Calculated properties

amorphous oxide of In and Ga in the atomic ratio 3:1, H atom (of a hydroxyl; nearest O at 0.991 and 1.64 Å; its O has Ga at 1.88 Å (which has 5 O), In at 2.16 Å (6 O), In at 2.63 Å (6 O)) at interstitial H (charge -1; as a hydroxyl; nearest metals Ga at 2.3 Å, Ga at 2.4 Å, In at 2.8 Å, In at 3.0 Å and In at 3.1 Å) by HSE06 on r2SCAN geometries (remark: such values missed their lab check, which had only other elements; a learned potential made the glass; it may ionize in a larger cell; metals trap two of the electrons, and in HSE06 such forms are almost never as stable as charge +1) => quadrupole coupling C_Q of ²H 0.209 MHz, field-gradient asymmetry η 0.09
amorphous oxide of Ga and Zn in the atomic ratio 2:1, H atom (neighbours Ga at 1.59 Å (which has 3 O), Zn at 1.92 Å (3 O); nearest O at 2.46 and 2.69 Å) at an O vacancy holding one H (charge +1; as H on metal; the missing O was bonded to 2 Ga and 1 Zn; nearest metals Ga at 1.9 Å, Zn at 2.0 Å, Ga at 2.5 Å, Ga at 2.5 Å and Zn at 3.5 Å) by HSE06 on r2SCAN geometries (remark: such values missed their lab check, which had only other elements; a learned potential made the glass; includes a lasting rearrangement of the glass) => quadrupole coupling C_Q of ²H 0.072 MHz, field-gradient asymmetry η 0.24
amorphous phase of In-Ga-Zn-O with 3:2:1 cation stoichiometry, H atom (neighbours In at 1.80 Å (which has 5 O), In at 2.36 Å (5 O); nearest O at 2.77 and 2.83 Å) at an O vacancy holding one H (charge +1; as H on metal; the missing O was bonded to 3 In; nearest metals In at 2.0 Å, In at 2.5 Å, In at 3.2 Å, In at 3.3 Å and Ga at 3.5 Å) by LAK on r2SCAN geometries (remark: such values missed their lab check, which had only other elements; a learned potential made the glass) => quadrupole coupling C_Q of ²H 0.045 MHz, field-gradient asymmetry η 0.26
amorphous In-Zn oxide (In:Zn = 5:1), H atom (neighbours Zn at 1.69 Å (which has 3 O), In at 1.98 Å (5 O); nearest O at 2.57 and 2.60 Å) at interstitial H (charge -1; as H on metal; nearest metals Zn at 1.7 Å, In at 2.0 Å, Zn at 2.5 Å, Zn at 3.2 Å and In at 3.3 Å) by LAK on r2SCAN geometries (remark: such values missed their lab check, which had only other elements; a learned potential made the glass; usually not the lowest form at this charge) => quadrupole coupling C_Q of ²H 0.038 MHz, field-gradient asymmetry η 0.86
amorphous Ga-Zn oxide (Ga:Zn = 1:2), H atom (neighbours Ga at 1.61 Å (which has 3 O), Zn at 1.91 Å (3 O); nearest O at 2.62 and 2.70 Å) at an O vacancy holding one H (charge +1; as H on metal; the missing O was bonded to 2 Ga and 1 Zn; nearest metals Ga at 2.1 Å, Zn at 2.3 Å, Ga at 2.4 Å, Ga at 3.0 Å and Zn at 3.2 Å) by r²SCAN (remark: such values missed their lab check, which had only other elements; a learned potential made the glass; includes a lasting rearrangement of the glass) => quadrupole coupling C_Q of ²H 0.056 MHz, field-gradient asymmetry η 0.51
amorphous oxide of In and Zn in the atomic ratio 2:1, H atom (neighbours In at 1.79 Å (which has 4 O), In at 2.31 Å (5 O); nearest O at 2.82 and 2.83 Å) at an O vacancy holding two H (charge +2; as one H on metal and a hydroxyl; the missing O was bonded to 4 In; nearest metals In at 1.9 Å, In at 2.4 Å, In at 2.5 Å, In at 2.9 Å and Zn at 3.5 Å) by HSE06 on r2SCAN geometries (remark: such values missed their lab check, which had only other elements; a learned potential made the glass) => quadrupole coupling C_Q of ²H 0.062 MHz, field-gradient asymmetry η 0.08
a-InGaZnO$_{4}$ obtained at a quenching rate of 3 K ps⁻¹, H atom (neighbours Zn at 1.74 Å (which has 4 O), In at 1.85 Å (4 O); nearest O at 2.42 and 2.50 Å) at an O vacancy with one H 2.4 Å away (charge -1; as H on metal; the missing O was bonded to 2 Ga and 1 Zn; the metals nearest to the vacant site are Zn at 1.4 Å, Ga at 1.4 Å, Ga at 2.0 Å, Zn at 3.4 Å and Zn at 3.7 Å) by r²SCAN (remark: such values missed their lab check, which had only other elements; a learned potential made the glass; it may ionize in a larger cell; metals trap two of the electrons, and in HSE06 such forms are almost never as stable as charge +1; the sign means little, as η is near 1) => quadrupole coupling C_Q of ²H 0.039 MHz, field-gradient asymmetry η 0.91
amorphous In-Ga oxide (In:Ga = 2:1), H atom (neighbours Ga at 1.65 Å (which has 4 O), In at 2.18 Å (5 O); nearest O at 2.38 and 2.54 Å) at an O vacancy holding one H (charge +1; as H on metal; the missing O was bonded to 1 In and 2 Ga; nearest metals In at 1.6 Å, Ga at 1.9 Å, Ga at 3.2 Å, In at 3.2 Å and Ga at 3.3 Å) by r²SCAN (remark: such values missed their lab check, which had only other elements; a learned potential made the glass; includes a lasting rearrangement of the glass) => quadrupole coupling C_Q of ²H 0.053 MHz, field-gradient asymmetry η 0.41